We ran ωB97M-V/SMD//B3LYP-D4 on Si–O bond cleavage in the silicon oxynitride cluster model Si(NHSiH3)2(OH)-OSiH3 by HF together with H3O⁺ in aqueous solution (3 additional explicit water molecules, 1 M preassociated etchant, associative pathway) (remark: this method missed its lab check) and found that its ΔG‡(25 °C, largest rise from reactants or any earlier minimum) is 40.6 kJ mol⁻¹ and its log₁₀(k_TST/s⁻¹) per bond (25 °C, [preassociated etchant] = 1 M) is 5.7.
When the reaction of NH3(aq) with the low-k SiOCH model cluster Si(CH3)(OH)2-OSiH3 that cleaves the Si–O bond (explicit solvation by 3 further H2O, 1 mol dm⁻³ etchant, by an associative mechanism) is calculated with ωB97M-V/SMD//B3LYP-D4 (remark: this method missed its lab check), the ΔG‡(25 °C, largest rise from reactants or any earlier minimum) is 112.1 kJ mol⁻¹, the log10 of the per-bond transition state theory rate in s⁻¹ at 25 °C in 1 M etchant is -6.9 and the dilute-limit log k at 25 °C (k = second-order Eyring rate constant per bond in M⁻¹ s⁻¹) is -6.9.
When In–N bond rupture by aqueous HF attack on the [In(OH)3–NH2]⁻ cluster used to model InN in alkali (3 additional explicit water molecules, 1 M etchant, pathway in which the metal first binds the incoming group) is calculated with LC-ωPBE-D3(BJ)/SMD//B3LYP-D4 (remark: this method missed its lab check; the metal has fewer neighbors than in many solids, so may react far more easily than its film; the metal may hold too few waters; ωB97M-V's barriers on metals are below measured ones), the ΔG‡(25 °C, largest rise from reactants or any earlier minimum) is 39.8 kJ mol⁻¹ and the log10 of the per-bond transition state theory rate in s⁻¹ at 25 °C in 1 M etchant is 5.8.
We ran LC-ωPBE-D3(BJ)/SMD//B3LYP-D4 on the reaction with liquid water that breaks the Ge–N bond in a Ge(OH)3-NH2 cluster representing the oxidized surface of germanium nitride (associative pathway in pure water, 3 extra explicit H2O) (remark: this method missed its lab check) and found that its ΔG‡(25 °C, largest rise from reactants or any earlier minimum) is 45.5 kJ mol⁻¹ and its log10(k_Eyring/s⁻¹) per bond at 25 °C in pure water is 4.8.
When the aqueous cleavage of the Si-O bond of Si(C2H5)(OH)2-OSiH3 (a cluster model of a low-k film or a silane's monolayer) by acid hydrolysis with H3O⁺ (explicit solvation by 3 further H2O, 1 mol dm⁻³ etchant, by an associative mechanism) is calculated with ωB97M-V/C-PCM//B3LYP-D4 (remark: this method missed its lab check; probably too high, as the hydronium must stay beside the bond), the ΔG‡(25 °C, largest rise from reactants or any earlier minimum) is 91.5 kJ mol⁻¹ and the log10 of the per-bond transition state theory rate in s⁻¹ at 25 °C in 1 M etchant is -3.2.
When the oxidative attack of aqueous HO2⁻ on the Si–Ge bond of the SiH2(GeH3)–GeH3 cluster model of SiGe (3 extra explicit H2O, [etchant] = 1 M, multistep oxidation pathway) is calculated with ωB97M-V/C-PCM//B3LYP-D4 (remark: this method missed its lab check; ωB97M-V's barriers for Ge and SiGe are far above those from measured etch rates), the ΔG‡(25 °C, largest rise from reactants or any earlier minimum) is 48.6 kJ mol⁻¹ and the log10 of the per-bond transition state theory rate in s⁻¹ at 25 °C in 1 M etchant is 4.3.
We ran ωB97M-V/C-PCM//B3LYP-D4 on the reaction of the HF2⁻ anion with Si(OH)3–OSi(OH)3 (model compound for SiO2) that cleaves the Si–O linkage in water (explicit solvation by 3 further H2O, 1 mol dm⁻³ etchant, by an associative mechanism) (remark: this method missed its lab check) and found that its ΔG‡(25 °C, largest rise from reactants or any earlier minimum) is 49.4 kJ mol⁻¹ and its log10 of the per-bond transition state theory rate in s⁻¹ at 25 °C in 1 M etchant is 4.1.
When scission of the Si–N bond in a corner SiF-NH moiety of the Si4(NH)6 cage, a molecular model of silicon nitride with H substituents at the remaining corners, by aqueous HF2⁻ (associative alternative to the lowest reaction path identified, at 1 M etchant with 3 more explicit waters) is calculated with ωB97M-V/C-PCM//B3LYP-D4 (remark: this method missed its lab check; ωB97M-V's Si-N barriers are far below those from measured etch rates), the ΔG‡(25 °C, largest rise from reactants or any earlier minimum) is 75.5 kJ mol⁻¹.
When Si-O bond breaking by acid hydrolysis (H3O⁺, aqueous) in the Si(OH)3-OSi(OH)F2 cluster model of SiO2 (explicit solvation by 3 further H2O, 1 mol dm⁻³ etchant, by an associative mechanism) is calculated with PBE0-D3(BJ)/SMD//B3LYP-D4 (remark: this method missed its lab check; probably too high, as the hydronium must stay beside the bond), the ΔG‡(25 °C, largest rise from reactants or any earlier minimum) is 87.6 kJ mol⁻¹ and the log10 of the per-bond transition state theory rate in s⁻¹ at 25 °C in 1 M etchant is -2.6.
When the neutral aqueous hydrolysis of Ge(OH)3-H at the Ge–H bond (associative pathway in pure water, 3 extra explicit H2O) is calculated with PBE0-D3(BJ)/SMD//B3LYP-D4 (remark: this method missed its lab check; ωB97M-V's barriers for Ge and SiGe are far above those from measured etch rates), the ΔG‡(25 °C, largest rise from reactants or any earlier minimum) is 133.6 kJ mol⁻¹ and the log10(k_Eyring/s⁻¹) per bond at 25 °C in pure water is -10.6.
When H3PO4-assisted hydrolysis of the Si–N bond in SiH2(NH2)-NHSiH3 (a cluster model of H-rich nitride or polysilazane) in aqueous solution (explicit solvation by 3 further H2O, 1 mol dm⁻³ etchant, by an associative mechanism) is calculated with PBE0-D3(BJ)/SMD//B3LYP-D4 (remark: this method missed its lab check; probably overstates the barrier, as another protonated group would leave first; ωB97M-V's Si-N barriers are far below those from measured etch rates), the ΔG‡(25 °C, largest rise from reactants or any earlier minimum) is 34.7 kJ mol⁻¹ and the log10 of the per-bond transition state theory rate in s⁻¹ at 25 °C in 1 M etchant is 6.7.
When the aqueous cleavage of the Si-O bond of Si(OSiH3)2(CH3)-OSiH3 (a cluster model of a low-k organosilicate) by NH2OH (by its O) (explicit solvation by 3 further H2O, 1 mol dm⁻³ etchant, by an associative mechanism) is calculated with LC-ωPBE-D3(BJ)/SMD//B3LYP-D4 (remark: this method missed its lab check), the ΔG‡(25 °C, largest rise from reactants or any earlier minimum) is 97.5 kJ mol⁻¹ and the log10 of the per-bond transition state theory rate in s⁻¹ at 25 °C in 1 M etchant is -4.3.
We ran ωB97M-V/C-PCM//B3LYP-D4 on the aqueous cleavage of the Ge-H bond of Ge(GeH3)F2-H (a cluster model of germanium) by F⁻ (3 further explicit waters, etchant at 1 mol/L, an alternative to the lowest path found, associative path) (remark: this method missed its lab check; rough, as a constrained structure stands in for a saddle; ωB97M-V's barriers for Ge and SiGe are far above those from measured etch rates) and found that its ΔG‡(25 °C, largest rise from reactants or any earlier minimum) is 137.6 kJ mol⁻¹.
We ran ωB97M-V/SMD//B3LYP-D4 on the rupture by HF in an aqueous medium of the germanium-germanium bond in the Ge(GeH3)(SiH3)(OH)-GeH3 cluster used to model SiGe (3 additional explicit water molecules, 1 M etchant, direct pathway without adduct formation) (remark: this method missed its lab check; ωB97M-V's barriers for Ge and SiGe are far above those from measured etch rates) and found that its ΔG‡(25 °C, largest rise from reactants or any earlier minimum) is 131.5 kJ mol⁻¹, its log10 of the per-bond transition state theory rate in s⁻¹ at 25 °C in 1 M etchant is -10.3 and its dilute-limit log k at 25 °C (k = second-order Eyring rate constant per bond in M⁻¹ s⁻¹) is -10.3.
When the acid-hydrolytic rupture of the Si–N linkage of SiF3-NH2 (a molecular model of silicon nitride) by H3O⁺ in aqueous media (associative alternative to the lowest reaction path identified, at 1 M etchant with 3 more explicit waters) is calculated with r2SCAN-D4/SMD//B3LYP-D4 (remark: this method missed its lab check; rough, as a constrained structure stands in for a saddle; a structure keeps a stray imaginary mode; probably too high, as the hydronium must stay beside the bond; ωB97M-V's Si-N barriers are far below those from measured etch rates), the ΔG‡(25 °C, largest rise from reactants or any earlier minimum) is 57.5 kJ mol⁻¹.
When the aqueous oxidation of the Si-Si bond of Si(OH)3-SiH3 (a cluster model of silicon) by H2O2 (4 further explicit waters, etchant at 1 mol/L, multistep oxidation) is calculated with ωB97M-V/C-PCM//B3LYP-D4 (remark: this method missed its lab check), the ΔG‡(25 °C, largest rise from reactants or any earlier minimum) is 98.3 kJ mol⁻¹ and the log10 of the per-bond transition state theory rate in s⁻¹ at 25 °C in 1 M etchant is -4.4.
We ran LC-ωPBE-D3(BJ)/SMD//B3LYP-D4 on the breaking of the Si-N bond by HF2⁻(aq) in SiN_x modeled as the cluster Si(OH)F2-NHSiH3 (explicit solvation by 3 further H2O, 1 mol dm⁻³ etchant, by an associative mechanism) (remark: this method missed its lab check; ωB97M-V's Si-N barriers are far below those from measured etch rates) and found that its ΔG‡(25 °C, largest rise from reactants or any earlier minimum) is 29.3 kJ mol⁻¹ and its log10 of the per-bond transition state theory rate in s⁻¹ at 25 °C in 1 M etchant is 7.7.
We ran PBE0-D3(BJ)/SMD//B3LYP-D4 on the aqueous cleavage of the Si-N bond of Si(OSiH3)3-NHSiH3 (a cluster model of silicon oxynitride) by HF with H3O⁺ (3 further explicit waters, etchant at 1 mol/L, its parts already together, associative path) (remark: this method missed its lab check; ωB97M-V's Si-N barriers are far below those from measured etch rates) and found that its ΔG‡(25 °C, largest rise from reactants or any earlier minimum) is 42.7 kJ mol⁻¹ and its log₁₀(k_TST/s⁻¹) per bond (25 °C, [preassociated etchant] = 1 M) is 5.3.
We ran r2SCAN-D4/SMD//B3LYP-D4 on the aqueous oxidation of the Si-Ge bond of Si(GeH3)(OH)2-GeH3 (a cluster model of SiGe) by HOCl (3 further explicit waters, etchant at 1 mol/L, multistep oxidation) (remark: this method missed its lab check; ωB97M-V's barriers for Ge and SiGe are far above those from measured etch rates) and found that its ΔG‡(25 °C, largest rise from reactants or any earlier minimum) is 53.6 kJ mol⁻¹ and its log10 of the per-bond transition state theory rate in s⁻¹ at 25 °C in 1 M etchant is 3.4.
When aqueous-phase silicon–nitrogen bond hydrolysis assisted by NH3 in silicon nitride modeled as the SiF3-N(SiH3)2 cluster (associative alternative to the lowest reaction path identified, at 1 M etchant with 3 more explicit waters) is calculated with PBE0-D3(BJ)/SMD//B3LYP-D4 (remark: this method missed its lab check; ωB97M-V's Si-N barriers are far below those from measured etch rates), the ΔG‡(25 °C, largest rise from reactants or any earlier minimum) is 50.1 kJ mol⁻¹.
We ran LC-ωPBE-D3(BJ)/SMD//B3LYP-D4 on the aqueous cleavage of the W-O bond of WO2(OH)-OWO2OH (a cluster model of WO3) by HF2⁻ with NH4⁺ (3 further explicit waters, etchant at 1 mol/L, its parts already together, an alternative to the lowest path found, a path on which the metal first binds the new group) (remark: this method missed its lab check; the metal has fewer neighbors than in many solids, so may react far more easily than its film; the metal may hold too few waters; ωB97M-V's barriers on metals are below measured ones; forms with a further bridge, which can be much lower, were left out) and found that its ΔG‡(25 °C, largest rise from reactants or any earlier minimum) is 51.7 kJ mol⁻¹.
We ran ωB97M-V/SMD//B3LYP-D4 on B–O bond cleavage in B(OH)2-OSi(OH)3 (a borosilicate glass cluster model) by H2F3⁻ in aqueous solution (explicit solvation by 3 further H2O, 1 mol dm⁻³ etchant, by an associative mechanism) (remark: this method missed its lab check) and found that its ΔG‡(25 °C, largest rise from reactants or any earlier minimum) is 34.8 kJ mol⁻¹, its log10 of the per-bond transition state theory rate in s⁻¹ at 25 °C in 1 M etchant is 6.7 and its dilute-limit log k at 25 °C (k = second-order Eyring rate constant per bond in M⁻¹ s⁻¹) is 6.7.
We ran LC-ωPBE-D3(BJ)/SMD//B3LYP-D4 on the aqueous cleavage of the Si-O bond of Si(CH3)3-OSiH3 (a cluster model of a low-k organosilicate) by acetic acid (3 additional explicit water molecules, 1 M etchant, direct pathway without an adduct, not the lowest path found) (remark: this method missed its lab check) and found that its ΔG‡(25 °C, largest rise from reactants or any earlier minimum) is 119.3 kJ mol⁻¹.
We ran PBE0-D3(BJ)/SMD//B3LYP-D4 on the ethylenediamine-assisted reaction Si(OSiH3)(OH)2-OSiH3 + H2O (aq, Si-O cleavage, SiO2 cluster model) (explicit solvation by 3 further H2O, 1 mol dm⁻³ etchant, by an associative mechanism) (remark: this method missed its lab check) and found that its ΔG‡(25 °C, largest rise from reactants or any earlier minimum) is 61.4 kJ mol⁻¹ and its log10 of the per-bond transition state theory rate in s⁻¹ at 25 °C in 1 M etchant is 2.0.
We ran PBE0-D3(BJ)/SMD//B3LYP-D4 on the aqueous cleavage of the Si-Si bond of Si(OH)F2-SiH3 (a cluster model of silicon) by HF2⁻ (3 further explicit waters, etchant at 1 mol/L, associative path) (remark: this method missed its lab check) and found that its ΔG‡(25 °C, largest rise from reactants or any earlier minimum) is 61.4 kJ mol⁻¹ and its log10 of the per-bond transition state theory rate in s⁻¹ at 25 °C in 1 M etchant is 2.0.
When the aqueous cleavage of the Si-O bond of Si(CH=CH2)(OH)2-OSiH3 (a cluster model of a low-k film or a silane's monolayer) by acid hydrolysis with H3O⁺ (3 additional explicit water molecules, 1 M etchant, direct pathway without an adduct, not the lowest path found) is calculated with LC-ωPBE-D3(BJ)/SMD//B3LYP-D4 (remark: this method missed its lab check; probably too high, as the hydronium must stay beside the bond), the ΔG‡(25 °C, largest rise from reactants or any earlier minimum) is 102.3 kJ mol⁻¹.
We ran LC-ωPBE-D3(BJ)/SMD//B3LYP-D4 on the aqueous cleavage of the Si-O bond of SiF3-OSO2OH (a cluster model of SiO2 in sulfuric acid) by HF2⁻ (associative alternative to the lowest reaction path identified, at 1 M etchant with 3 more explicit waters) (remark: this method missed its lab check; rough, as a constrained structure stands in for a saddle) and found that its ΔG‡(25 °C, largest rise from reactants or any earlier minimum) is 25.7 kJ mol⁻¹.
When the reaction of the OH⁻ anion with SiHF2–GeH3 (model compound for SiGe) that cleaves the Si–Ge linkage in water (associative alternative to the lowest reaction path identified, at 1 M etchant with 3 more explicit waters) is calculated with ωB97M-V/C-PCM//B3LYP-D4 (remark: this method missed its lab check; rough, as a constrained structure stands in for a saddle; ωB97M-V's barriers for Ge and SiGe are far above those from measured etch rates), the ΔG‡(25 °C, largest rise from reactants or any earlier minimum) is 46.1 kJ mol⁻¹.
We ran r2SCAN-D4/SMD//B3LYP-D4 on the aqueous-phase oxidation, with HO2⁻ as the oxidant, of the germanium–silicon bond in the Ge(OSiH3)(SiH3)2-SiH3 cluster used to model SiGe under its native oxide (3 extra explicit H2O, [etchant] = 1 M, multistep oxidation pathway) (remark: this method missed its lab check; ωB97M-V's barriers for Ge and SiGe are far above those from measured etch rates) and found that its ΔG‡(25 °C, largest rise from reactants or any earlier minimum) is 20.1 kJ mol⁻¹ and its log10 of the per-bond transition state theory rate in s⁻¹ at 25 °C in 1 M etchant is 9.3.
When the aqueous cleavage of the Ge-H bond of GeH(GeH3)2-H (a cluster model of germanium) by HF2⁻ (2 further explicit waters, etchant at 1 mol/L, direct path with no adduct) is calculated with ωB97M-V/C-PCM//B3LYP-D4 (remark: this method missed its lab check; ωB97M-V's barriers for Ge and SiGe are far above those from measured etch rates), the ΔG‡(25 °C, largest rise from reactants or any earlier minimum) is 143.1 kJ mol⁻¹ and the log10 of the per-bond transition state theory rate in s⁻¹ at 25 °C in 1 M etchant is -12.3.
When the aqueous cleavage of the Ge-Ge bond of GeH2(GeH3)-GeH3 (a cluster model of germanium) by HF with HCl (3 more waters included explicitly, 1 mol dm⁻³ etchant with its components already associated, proceeds directly with no adduct) is calculated with PBE0-D3(BJ)/SMD//B3LYP-D4 (remark: this method missed its lab check; ωB97M-V's barriers for Ge and SiGe are far above those from measured etch rates), the ΔG‡(25 °C, largest rise from reactants or any earlier minimum) is 161.2 kJ mol⁻¹ and the log₁₀(k_TST/s⁻¹) per bond (25 °C, [preassociated etchant] = 1 M) is -15.4.
When Ga-P bond breaking by HF(aq) in GaP modeled as a GaCl2(H2O)-PH2 cluster (3 additional explicit water molecules, 1 M etchant, alternative to the lowest pathway found, incoming group binds to the metal first) is calculated with LC-ωPBE-D3(BJ)/SMD//B3LYP-D4 (remark: this method missed its lab check; the metal has fewer neighbors than in many solids, so may react far more easily than its film; the metal may hold too few waters; ωB97M-V's barriers on metals are below measured ones), the ΔG‡(25 °C, largest rise from reactants or any earlier minimum) is 33.6 kJ mol⁻¹.